Simulation summary

compound  space group  functional  remark  result
Ba2Ag2SeSF2  P4mm, No. 99  r2SCAN  signs depend on the cell's orientation  piezoelectric stress coefficient (e15) 0.08 C/m²; piezoelectric stress coefficient (e31) 0.04 C/m²; piezoelectric stress coefficient (e33) 0.00 C/m²
Mg4Se3S  Pmn21  r²SCAN and r²SCAN+rVV10  -  electronic permittivity 4.13; ionic permittivity 2.48; refractive index 2.03; birefringence 0.025; reflectance below the gap 0.116; electronic polarisability 24.5 Å³ per formula unit
PrB3O6  C2/c, No. 15  r2SCAN  -  rms displacement along one axis at 298 K (Pr) 0.065 Å; rms displacement along one axis at 298 K (B) 0.071 Å; rms displacement along one axis at 298 K (O) 0.087 Å
beta-AgVO3  Cm, No. 8  r2SCAN  -  largest longitudinal e 0.24 C/m²; size of hydrostatic d 0.7 pC/N; largest thickness coupling k2 0.2 %